Relaxed structures from a DFT study of these cases:
- an O vacancy with added N near the interface of GeO2 on Ge(001)
- an O vacancy near the interface of GeO2 on Ge(001)

They can include metastable forms and reference structures, such as a clean host or a free molecule. Learned potentials proposed many of the starting structures, and made any amorphous part.

A periodic cell (Ge124H6NO62, net moment 1 μB), relaxed in r2SCAN:
193
Lattice="11.3532 0 0 0 11.3532 0 0.4811 -0.3806 28.5721" pbc="T T T"
O 5.022 4.833 0.111
H 4.367 9.287 0.053
O 5.794 0.577 0.587
O 3.176 2.834 0.821
O 8.589 8.24 0.79
H 11.168 5.423 1.001
Ge 7.22 1.375 1.311
Ge 2.042 7.438 1.275
Ge 9.771 9.484 1.314
Ge 1.982 1.658 1.438
Ge 4.296 4.034 1.516
Ge 10.203 4.36 1.519
Ge 3.878 9.171 1.478
Ge 7.468 7.119 1.659
Ge 2.962 5.644 2.747
Ge 0.214 8.406 2.65
Ge 3.073 11.184 2.696
Ge 8.619 11.201 2.651
Ge 0.2 2.759 2.758
Ge 5.935 2.797 2.832
Ge 5.752 8.364 2.855
Ge 8.769 5.602 3.015
Ge 10.092 1.27 4.089
Ge 1.547 9.887 4.143
Ge 4.511 1.26 4.154
Ge 1.575 4.206 4.194
Ge 7.206 9.867 4.171
Ge 7.291 4.177 4.31
Ge 4.42 6.916 4.277
Ge 10.242 7.052 4.261
Ge 3.049 2.733 5.531
Ge 8.736 2.699 5.602
Ge 2.987 8.434 5.579
Ge 8.705 8.465 5.563
Ge 0.141 11.264 5.588
Ge 0.228 5.594 5.685
Ge 5.851 5.556 5.706
Ge 5.877 11.265 5.66
Ge 1.6 1.341 6.968
Ge 10.135 4.145 7.033
Ge 7.306 7.038 7.014
Ge 4.428 9.832 7.021
Ge 10.098 9.849 7.039
Ge 7.316 1.317 7.058
Ge 4.44 4.107 7.056
Ge 1.638 7.014 7.073
Ge 3.009 -0.078 8.403
Ge 0.22 2.743 8.443
Ge 8.71 5.593 8.414
Ge 0.178 8.421 8.449
Ge 5.875 8.433 8.444
Ge 8.712 -0.095 8.486
Ge 5.88 2.717 8.468
Ge 3.063 5.577 8.464
Ge 7.301 4.187 9.835
Ge 1.621 9.845 9.836
Ge 4.426 1.307 9.863
Ge 10.163 1.318 9.875
Ge 1.646 4.153 9.872
Ge 4.488 6.999 9.882
Ge 10.117 6.989 9.87
Ge 7.269 9.852 9.898
Ge 8.743 2.792 11.229
Ge 0.232 -0.118 11.284
Ge 5.808 -0.101 11.308
Ge 3.059 2.74 11.319
Ge 0.239 5.59 11.258
Ge 5.888 5.559 11.294
Ge 8.688 8.408 11.294
Ge 3.062 8.456 11.26
Ge 7.229 1.434 12.587
Ge 1.672 1.261 12.725
Ge 10.215 4.144 12.662
Ge 1.661 7.031 12.663
Ge 7.273 6.977 12.723
Ge 10.157 9.812 12.681
Ge 4.474 4.174 12.759
Ge 4.42 9.829 12.798
Ge 8.642 -0.024 13.867
Ge 8.829 5.606 14.023
Ge 0.263 2.684 14.091
Ge 3.042 5.626 14.132
Ge 0.264 8.393 14.13
Ge 5.887 2.753 14.192
Ge 5.808 8.346 14.189
Ge 3.032 -0.094 14.297
Ge 7.323 9.882 15.295
Ge 10.083 1.235 15.358
Ge 1.677 4.138 15.488
Ge 7.448 4.217 15.467
Ge 10.211 6.941 15.536
Ge 4.555 1.294 15.694
Ge 4.263 7.085 15.733
Ge 1.526 9.837 15.723
Ge 9.151 8.9 16.523
N 7.11 5.526 16.661
Ge 10.832 10.75 16.734
Ge 9.036 2.893 16.787
Ge 3.372 3.085 16.946
Ge 11.401 5.261 16.892
Ge 6.04 11.116 16.92
Ge 2.87 8.479 17.283
O 10.288 3.97 17.368
Ge 5.504 5.779 17.434
O 4.603 4.226 17.533
H 6.939 0.572 17.851
O 8.32 8.71 18.089
H 0.645 5.66 18.219
O 8.335 2.281 18.297
O 10.637 0.134 18.355
O 2.498 2.509 18.382
Ge 4.656 9.741 18.389
O 2.037 7.471 18.568
O 3.918 -0.247 19.248
O 10.592 7.423 19.326
O 6.682 4.059 19.648
Ge 6.147 7.077 19.626
Ge 9.062 8.274 19.609
O 5.449 8.709 19.603
O 0.953 9.722 19.664
Ge 8.164 3.111 19.817
Ge 0.86 7.982 19.78
Ge 10.893 10.733 19.905
Ge 2.542 2.954 20.067
O 9.575 4.055 20.178
O 3.79 4.141 20.335
O 7.81 7.281 20.29
O 1.05 3.756 20.447
O 9.54 9.744 20.466
Ge 5.421 4.434 20.841
Ge 3.901 0.236 20.912
O 11.342 0.671 20.954
O 5.502 6.166 21.034
O 2.746 1.531 21.053
O 7.957 1.948 21.106
O 5.522 0.73 21.34
Ge 10.897 3.897 21.308
O 1.195 7.563 21.445
O 3.451 10.231 21.896
Ge 6.531 1.91 22.118
O 10.849 5.409 22.133
O 5.829 3.516 22.268
Ge 11.136 1.071 22.638
O 10.609 2.73 22.567
O 5.67 8.463 22.586
Ge 0.394 6.733 22.775
Ge 4.385 9.518 23.181
O 9.952 -0.02 23.256
O 3.336 2.788 23.558
O 10.423 7.578 23.603
O 1.193 0.953 23.671
O 7.004 1.48 23.723
O 7.683 6.448 23.689
Ge 6.09 7.201 23.755
O 4.647 6.161 23.938
O 1.679 6.267 23.872
H 3.888 3.463 23.973
O 3.189 8.641 24.103
O 4.983 10.848 24.152
Ge 3.163 6.949 24.536
Ge 2.032 2.206 24.559
Ge 9.216 6.744 24.597
Ge 6.533 0.086 24.656
O 7.882 10.321 24.677
O 0.952 3.545 24.843
Ge 9.482 -0.299 24.923
O 10.017 5.267 25.103
O 5.989 8.232 25.186
O 10.488 9.783 25.547
H 9.464 0.949 25.78
O 2.75 1.503 25.991
Ge 11.22 4.32 25.956
O 8.716 7.651 26.023
O 6.388 0.697 26.291
O 3.072 6.715 26.268
Ge 7.072 8.03 26.526
O 1.707 10.164 26.501
O 10.371 3.012 26.772
O 11.784 7.721 26.921
Ge 11.518 9.442 26.889
Ge 2.636 0.157 27.08
O 0.857 5.099 27.182
O 6.388 6.624 27.299
Ge 1.727 6.626 27.415
O 6.895 9.474 27.5
O 4.182 10.799 27.49
Ge 5.924 10.956 27.562
O 8.132 4.371 27.651
Ge 9.364 3.233 28.203
Ge 6.96 5.425 28.444
O 10.799 9.932 28.412
O 1.768 0.68 28.506
O 8.604 1.663 28.507

A periodic cell (Ge124H6NO62, charge +1), relaxed in HSE06:
193
Lattice="11.3532 0 0 0 11.3532 0 0.4811 -0.3806 28.5721" pbc="T T T"
H 4.365 9.335 0.079
O 5.034 4.854 0.152
O 5.781 0.616 0.527
O 8.603 8.249 0.832
O 3.185 2.838 0.86
H 11.189 5.418 1.023
Ge 7.199 1.366 1.302
Ge 2.044 7.443 1.294
Ge 1.994 1.657 1.45
Ge 9.784 9.485 1.357
Ge 4.302 4.038 1.538
Ge 10.213 4.36 1.541
Ge 3.885 9.175 1.506
Ge 7.483 7.121 1.683
Ge 0.219 8.396 2.686
Ge 3.071 11.18 2.723
Ge 8.605 11.199 2.665
Ge 0.205 2.743 2.771
Ge 5.934 2.782 2.847
Ge 2.963 5.642 2.766
Ge 5.758 8.352 2.881
Ge 8.775 5.592 3.042
Ge 10.098 1.253 4.105
Ge 4.518 1.244 4.175
Ge 1.582 4.187 4.21
Ge 1.557 9.87 4.173
Ge 7.215 9.852 4.194
Ge 7.298 4.152 4.329
Ge 4.429 6.899 4.303
Ge 10.255 7.032 4.289
Ge 3.057 2.711 5.549
Ge 8.75 2.678 5.622
Ge 2.998 8.414 5.606
Ge 8.716 8.446 5.585
Ge 0.145 11.242 5.613
Ge 5.858 5.526 5.733
Ge 0.24 5.569 5.707
Ge 5.885 11.246 5.68
Ge 1.617 1.312 6.991
Ge 7.333 7.003 7.033
Ge 4.447 9.805 7.043
Ge 7.331 1.29 7.075
Ge 4.439 4.074 7.085
Ge 10.151 4.119 7.057
Ge 1.653 6.983 7.097
Ge 10.111 9.821 7.068
Ge 3.031 -0.11 8.43
Ge 0.235 2.713 8.461
Ge 5.898 2.688 8.486
Ge 3.058 5.535 8.502
Ge 8.744 5.57 8.45
Ge 0.194 8.385 8.475
Ge 5.89 8.386 8.452
Ge 8.719 11.225 8.509
Ge 7.312 4.166 9.85
Ge 4.461 1.267 9.891
Ge 10.177 1.29 9.884
Ge 1.637 4.111 9.926
Ge 10.169 6.948 9.93
Ge 4.509 6.951 9.893
Ge 1.649 9.797 9.856
Ge 7.294 9.784 9.908
Ge 8.757 2.771 11.23
Ge 3.089 2.709 11.337
Ge 5.904 5.528 11.323
Ge 3.083 8.382 11.281
Ge 8.715 8.358 11.326
Ge 0.248 11.196 11.273
Ge 5.834 11.167 11.316
Ge 0.266 5.544 11.376
Ge 7.276 1.354 12.546
Ge 1.689 1.217 12.698
Ge 10.146 4.123 12.747
Ge 10.195 9.772 12.682
Ge 4.484 4.16 12.794
Ge 7.277 6.947 12.767
Ge 1.779 6.956 12.781
Ge 4.437 9.739 12.811
Ge 8.726 -0.026 13.869
Ge 0.302 2.673 14.045
Ge 5.869 2.626 14.097
Ge 0.284 8.332 14.122
Ge 8.729 5.575 14.175
Ge 3.016 11.154 14.241
Ge 5.863 8.315 14.258
Ge 3.231 5.621 14.358
Ge 10.237 1.17 15.348
Ge 7.391 9.889 15.269
Ge 7.403 3.946 15.476
Ge 1.679 4.091 15.483
Ge 4.537 1.174 15.581
Ge 10.243 6.914 15.565
Ge 1.59 9.715 15.71
Ge 4.608 7.092 16.126
Ge 9.221 8.918 16.489
Ge 9.114 2.783 16.724
Ge 10.941 10.69 16.739
Ge 3.264 2.838 16.848
Ge 11.412 5.217 16.899
Ge 6.056 11.12 16.851
O 10.121 4.08 17.334
O 4.449 4.055 17.407
Ge 6.07 4.706 17.398
Ge 2.912 8.436 17.366
N 5.816 6.51 17.594
H 6.881 0.642 17.791
O 8.403 8.812 18.06
H 0.657 5.598 18.232
O 10.647 0.063 18.346
O 8.38 2.227 18.255
O 2.4 2.321 18.307
Ge 4.613 9.869 18.338
O 2.051 7.444 18.614
O 3.917 -0.136 19.227
O 6.58 4.094 19.233
Ge 6.151 7.25 19.286
O 10.605 7.393 19.328
O 5.543 8.862 19.468
Ge 9.083 8.257 19.559
Ge 8.152 3.136 19.695
O 0.945 9.69 19.664
Ge 0.862 7.959 19.803
Ge 10.888 10.695 19.91
Ge 2.399 2.87 19.953
O 7.775 7.198 20.019
O 3.646 4.081 20.146
O 9.447 4.158 20.188
O 0.898 3.671 20.274
Ge 5.254 4.527 20.514
O 5.324 6.239 20.488
O 9.552 9.686 20.479
Ge 3.843 0.275 20.904
O 11.336 0.637 20.94
O 2.666 1.548 21.046
O 7.804 2.059 20.992
O 5.415 0.886 21.316
Ge 10.83 3.909 21.252
O 1.175 7.573 21.467
O 3.494 10.213 21.832
O 5.841 3.746 21.941
Ge 6.409 2.083 22.047
O 10.909 5.394 22.096
O 10.547 2.711 22.469
Ge 11.187 1.095 22.614
O 5.663 8.416 22.572
Ge 0.39 6.732 22.79
Ge 4.413 9.521 23.143
O 10.077 -0.022 23.293
O 1.279 1.068 23.583
O 3.381 2.936 23.617
O 10.403 7.546 23.601
O 6.829 1.706 23.672
O 7.669 6.449 23.692
Ge 6.088 7.209 23.789
O 4.64 6.182 23.945
O 1.69 6.298 23.869
H 3.838 3.672 24.035
O 5.013 10.889 24.043
O 3.224 8.667 24.088
Ge 3.162 6.984 24.543
Ge 6.496 0.243 24.586
Ge 2.063 2.287 24.558
Ge 9.195 6.734 24.606
O 7.864 10.522 24.558
O 0.914 3.56 24.846
Ge 9.481 -0.216 24.927
O 10.002 5.267 25.105
O 6.001 8.253 25.188
H 9.487 1.065 25.734
O 10.337 9.829 25.676
O 2.755 1.557 25.978
Ge 11.207 4.34 25.975
O 8.685 7.645 26.013
O 6.333 0.763 26.242
O 3.063 6.75 26.267
O 1.61 10.302 26.423
Ge 7.062 8.051 26.544
O 10.371 3.043 26.803
O 0.474 7.796 26.908
Ge 11.495 9.501 26.913
Ge 2.628 0.201 27.052
O 0.839 5.157 27.171
O 6.392 6.663 27.342
Ge 1.724 6.667 27.421
O 6.891 9.534 27.442
O 4.167 10.798 27.405
Ge 5.902 -0.355 27.507
O 8.13 4.381 27.686
Ge 9.361 3.246 28.23
O 1.806 0.695 28.506
O 8.617 1.677 28.541
Ge 6.964 5.441 28.465
O 10.872 9.933 28.486

A periodic cell (Ge124H6NO62, net moment 1 μB), relaxed in HSE06:
193
Lattice="11.3532 0 0 0 11.3532 0 0.4811 -0.3806 28.5721" pbc="T T T"
O 4.997 4.863 0.149
H 4.333 9.305 0.066
O 5.807 0.55 0.568
O 8.585 8.24 0.819
O 3.161 2.829 0.859
H 11.169 5.426 1.025
Ge 7.207 1.35 1.317
Ge 2.026 7.425 1.28
Ge 9.769 9.477 1.333
Ge 1.972 1.65 1.46
Ge 4.278 4.032 1.53
Ge 10.193 4.361 1.526
Ge 3.857 9.164 1.495
Ge 7.457 7.114 1.657
Ge 0.197 8.387 2.664
Ge 3.051 11.172 2.718
Ge 8.6 11.183 2.669
Ge 0.178 2.748 2.763
Ge 5.914 2.775 2.832
Ge 2.936 5.634 2.758
Ge 5.735 8.349 2.86
Ge 8.745 5.589 3.022
Ge 10.072 1.258 4.094
Ge 4.49 1.247 4.166
Ge 1.549 4.191 4.203
Ge 7.184 9.847 4.185
Ge 1.525 9.869 4.153
Ge 7.265 4.158 4.311
Ge 4.396 6.903 4.279
Ge 10.217 7.035 4.271
Ge 3.021 2.715 5.538
Ge 8.71 2.681 5.603
Ge 2.961 8.416 5.583
Ge 8.675 8.439 5.579
Ge 0.116 11.247 5.591
Ge 5.816 5.534 5.706
Ge 0.198 5.574 5.695
Ge 5.852 11.246 5.671
Ge 1.573 1.32 6.975
Ge 10.101 4.124 7.039
Ge 7.268 7.001 7.023
Ge 4.398 9.809 7.025
Ge 10.073 9.835 7.035
Ge 7.291 1.301 7.06
Ge 4.401 4.093 7.062
Ge 1.609 6.999 7.075
Ge 2.977 -0.107 8.412
Ge 0.18 2.717 8.447
Ge 8.667 5.555 8.431
Ge 0.146 8.407 8.448
Ge 5.837 8.402 8.449
Ge 5.85 2.704 8.464
Ge 3.014 5.555 8.475
Ge 8.688 11.236 8.484
Ge 4.404 1.289 9.846
Ge 1.581 9.823 9.848
Ge 10.128 1.294 9.882
Ge 1.582 4.137 9.881
Ge 7.261 4.143 9.868
Ge 4.436 6.977 9.888
Ge 10.07 6.981 9.851
Ge 7.255 9.814 9.88
Ge 5.809 -0.126 11.267
Ge 11.534 -0.145 11.3
Ge 3.014 2.709 11.288
Ge 8.698 2.725 11.273
Ge 5.844 5.546 11.301
Ge 11.504 5.581 11.259
Ge 3.005 8.422 11.286
Ge 8.662 8.384 11.304
Ge 7.238 1.301 12.643
Ge 1.633 1.246 12.703
Ge 4.417 4.136 12.719
Ge 10.118 4.152 12.679
Ge 1.545 7.021 12.674
Ge 7.229 6.971 12.728
Ge 4.425 9.831 12.732
Ge 10.124 9.777 12.715
Ge 8.628 -0.155 14.033
Ge 11.581 2.718 14.043
Ge 5.855 2.7 14.123
Ge 2.953 5.59 14.072
Ge 8.681 5.556 14.105
Ge 3.051 -0.114 14.217
Ge 5.781 8.368 14.173
Ge 11.537 8.389 14.207
Ge 10.051 1.331 15.322
Ge 1.618 4.13 15.488
Ge 7.232 4.172 15.504
Ge 7.262 9.776 15.507
Ge 4.509 1.294 15.632
Ge 10.09 6.912 15.561
Ge 4.248 7.02 15.577
Ge 1.654 9.795 15.653
Ge 11.24 11.123 16.717
Ge 8.91 2.912 16.783
Ge 5.934 -0.193 16.95
Ge 3.365 3.094 16.902
Ge 11.324 5.262 16.874
Ge 5.722 5.54 16.911
Ge 8.865 8.55 16.903
O 10.261 9.692 16.944
O 10.094 4.076 17.309
Ge 2.945 8.383 17.283
O 4.533 4.305 17.454
H 6.844 0.649 17.843
N 6.551 6.698 17.942
H 0.571 5.638 18.206
O 11.293 0.496 18.324
O 8.449 2.159 18.316
O 2.603 2.514 18.38
Ge 4.617 9.755 18.442
O 2.057 7.388 18.513
O 3.869 -0.238 19.286
Ge 9.194 8.432 19.306
O 10.656 7.422 19.423
O 6.763 3.936 19.525
Ge 6.373 7.288 19.615
O 1.112 9.673 19.558
O 5.429 8.787 19.661
Ge 11.177 10.84 19.741
Ge 8.248 3.035 19.811
Ge 0.933 7.956 19.757
Ge 2.648 3.036 20.041
O 9.659 10.009 19.984
O 9.649 3.993 20.166
O 3.878 4.247 20.258
O 7.938 7.753 20.294
O 1.133 3.8 20.399
Ge 5.543 4.481 20.677
Ge 3.944 0.287 20.934
O 5.736 6.196 20.861
O 11.646 0.554 21.004
O 2.9 1.666 21.08
O 8.015 1.939 21.14
O 5.578 0.749 21.33
Ge 10.987 3.877 21.277
O 1.252 7.56 21.432
O 3.481 10.309 21.945
Ge 6.553 1.965 22.096
O 5.891 3.583 22.136
O 10.93 5.359 22.146
O 10.736 2.664 22.489
Ge 11.303 1.027 22.628
O 5.658 8.456 22.583
Ge 0.426 6.731 22.742
O 10.121 -0.064 23.243
Ge 4.413 9.543 23.195
O 10.445 7.544 23.581
O 1.319 0.992 23.71
O 6.948 1.585 23.733
O 3.416 2.884 23.667
O 7.69 6.449 23.667
Ge 6.104 7.204 23.739
O 4.659 6.177 23.936
O 1.705 6.301 23.857
H 3.905 3.612 24.061
O 3.232 8.661 24.126
O 5.042 10.848 24.168
Ge 3.179 6.968 24.531
Ge 6.565 0.156 24.643
Ge 2.098 2.263 24.611
Ge 9.224 6.731 24.564
O 7.928 10.424 24.604
Ge 9.541 -0.26 24.88
O 0.962 3.553 24.884
O 10.005 5.26 25.11
O 6.024 8.226 25.166
O 10.431 9.805 25.628
H 9.546 1.024 25.684
Ge 11.211 4.328 25.966
O 8.717 7.631 25.989
O 2.776 1.564 26.06
O 6.423 0.697 26.299
O 3.065 6.709 26.26
Ge 7.088 8.014 26.509
O 1.676 10.243 26.473
O 10.365 3.03 26.792
Ge 11.526 9.481 26.912
O 0.475 7.773 26.951
Ge 2.655 0.178 27.087
O 0.822 5.137 27.19
O 6.408 6.615 27.288
Ge 1.731 6.635 27.41
O 6.885 9.456 27.475
O 4.195 10.794 27.46
Ge 5.934 10.942 27.541
O 8.095 4.326 27.692
Ge 9.356 3.222 28.217
Ge 6.945 5.419 28.442
O 1.795 0.649 28.531
O 10.841 9.93 28.461
O 8.635 1.648 28.558

A periodic cell (Ge124H6NO62, charge -1), relaxed in HSE06:
193
Lattice="11.3532 0 0 0 11.3532 0 0.4811 -0.3806 28.5721" pbc="T T T"
O 5 4.84 0.147
H 4.317 9.312 0.07
O 5.807 0.544 0.555
O 8.58 8.233 0.82
O 3.153 2.821 0.859
H 11.159 5.421 1.03
Ge 7.201 1.346 1.315
Ge 2.022 7.424 1.287
Ge 9.762 9.472 1.336
Ge 1.965 1.641 1.464
Ge 4.272 4.022 1.534
Ge 10.185 4.357 1.539
Ge 3.849 9.164 1.502
Ge 7.451 7.109 1.663
Ge 0.19 8.382 2.668
Ge 3.04 11.168 2.73
Ge 8.592 11.18 2.666
Ge 0.17 2.739 2.768
Ge 5.906 2.766 2.835
Ge 2.93 5.628 2.757
Ge 5.727 8.345 2.864
Ge 8.735 5.586 3.032
Ge 10.06 1.251 4.099
Ge 4.481 1.242 4.174
Ge 1.542 4.187 4.204
Ge 7.176 9.847 4.183
Ge 1.512 9.862 4.163
Ge 7.252 4.151 4.318
Ge 4.386 6.897 4.282
Ge 10.21 7.033 4.277
Ge 3.012 2.713 5.541
Ge 8.7 2.675 5.609
Ge 2.952 8.407 5.59
Ge 8.667 8.444 5.577
Ge 0.099 11.24 5.599
Ge 5.801 5.528 5.712
Ge 0.192 5.569 5.697
Ge 5.844 11.24 5.673
Ge 1.559 1.318 6.973
Ge 10.092 4.121 7.04
Ge 7.258 7.009 7.012
Ge 4.391 9.803 7.028
Ge 7.279 1.294 7.068
Ge 4.387 4.086 7.073
Ge 1.599 6.989 7.084
Ge 10.056 9.831 7.054
Ge 2.965 -0.108 8.4
Ge 0.17 2.713 8.448
Ge 8.652 5.564 8.412
Ge 5.832 8.399 8.45
Ge 5.837 2.695 8.471
Ge 3.001 5.545 8.49
Ge 11.486 8.394 8.454
Ge 8.668 11.236 8.505
Ge 7.252 4.158 9.847
Ge 1.577 9.819 9.836
Ge 4.382 1.278 9.85
Ge 10.115 1.303 9.893
Ge 1.568 4.12 9.899
Ge 4.441 6.967 9.888
Ge 10.054 6.963 9.857
Ge 7.231 9.812 9.905
Ge 5.764 -0.133 11.288
Ge 11.537 -0.147 11.283
Ge 3.007 2.695 11.307
Ge 8.689 2.77 11.256
Ge 5.838 5.528 11.303
Ge 11.468 5.547 11.27
Ge 3.007 8.42 11.258
Ge 8.654 8.373 11.306
Ge 7.183 1.38 12.587
Ge 1.554 6.994 12.615
Ge 1.616 1.232 12.722
Ge 4.409 4.127 12.74
Ge 10.089 4.145 12.746
Ge 7.226 6.952 12.73
Ge 10.12 9.791 12.695
Ge 4.378 9.809 12.769
Ge 8.606 -0.06 13.893
Ge 2.937 5.596 14.044
Ge 11.556 2.664 14.08
Ge 11.587 8.372 14.136
Ge 5.842 2.709 14.165
Ge 8.659 5.575 14.166
Ge 5.761 8.332 14.151
Ge 2.98 -0.152 14.27
Ge 7.298 9.826 15.316
Ge 10.055 1.222 15.368
Ge 1.631 4.1 15.466
Ge 4.505 1.22 15.649
Ge 7.223 4.178 15.593
Ge 4.281 6.933 15.589
Ge 10.168 6.947 15.555
Ge 1.598 9.723 15.752
Ge 9.177 8.942 16.564
Ge 10.921 10.742 16.7
Ge 8.924 2.872 16.755
Ge 3.339 3.011 16.894
Ge 11.35 5.241 16.861
Ge 6.011 11.085 16.91
Ge 5.647 5.495 16.97
O 10.107 4.061 17.267
Ge 3.037 8.327 17.296
O 4.547 4.152 17.469
H 6.912 0.621 17.767
N 6.104 6.781 18.063
H 0.581 5.61 18.205
O 8.483 8.933 18.195
O 10.849 0.117 18.334
O 8.438 2.181 18.319
O 2.507 2.509 18.38
O 2.099 7.374 18.548
Ge 4.755 9.673 18.461
O 3.97 11.081 19.239
O 10.681 7.488 19.321
O 6.818 4.021 19.576
O 1.154 9.684 19.642
Ge 6.348 7.28 19.721
Ge 9.216 8.415 19.682
Ge 8.275 3.063 19.803
Ge 0.971 7.956 19.758
O 5.565 8.878 19.809
Ge 11.148 10.756 19.885
Ge 2.678 3.017 20.035
O 9.717 3.972 20.142
O 3.912 4.226 20.236
O 1.2 3.8 20.509
O 7.972 7.515 20.455
O 9.804 9.834 20.535
Ge 5.555 4.495 20.715
Ge 4.013 0.25 20.884
O 11.638 0.659 20.957
O 2.977 1.635 21.049
O 5.717 6.196 21.012
O 8.046 1.968 21.14
O 5.638 0.694 21.347
Ge 11.011 3.874 21.297
O 1.229 7.54 21.439
O 3.51 10.3 21.921
Ge 6.581 1.949 22.086
O 5.876 3.542 22.148
O 10.905 5.367 22.15
O 10.737 2.683 22.533
Ge 11.331 1.054 22.621
O 5.681 8.453 22.592
Ge 0.418 6.722 22.758
O 10.18 -0.069 23.239
Ge 4.428 9.54 23.18
O 10.435 7.538 23.595
O 1.362 1.006 23.683
O 6.982 1.568 23.727
O 3.435 2.906 23.676
O 7.688 6.413 23.686
Ge 6.101 7.174 23.723
O 4.648 6.162 23.941
O 1.697 6.301 23.877
H 3.907 3.654 24.053
O 3.237 8.659 24.105
O 5.054 10.833 24.174
Ge 3.179 6.972 24.532
Ge 6.585 0.141 24.627
Ge 2.12 2.272 24.61
Ge 9.22 6.714 24.575
O 7.951 10.41 24.573
Ge 9.559 -0.267 24.86
O 0.969 3.546 24.893
O 10.015 5.251 25.12
O 6.025 8.195 25.158
O 10.43 9.798 25.631
H 9.549 1.017 25.663
Ge 11.221 4.322 25.977
O 8.714 7.613 26.001
O 2.783 1.563 26.06
O 6.45 0.676 26.287
O 3.069 6.727 26.264
Ge 7.079 7.992 26.507
O 1.671 10.246 26.467
O 10.374 3.026 26.805
Ge 11.526 9.478 26.915
O 0.477 7.771 26.953
Ge 2.658 0.175 27.084
O 0.838 5.135 27.193
O 6.398 6.599 27.295
Ge 1.738 6.639 27.418
O 4.201 10.79 27.44
O 6.879 9.437 27.467
Ge 5.941 10.931 27.529
O 8.098 4.325 27.69
Ge 9.356 3.22 28.225
O 1.798 0.638 28.529
Ge 6.942 5.408 28.45
O 10.838 9.925 28.462
O 8.63 1.647 28.557
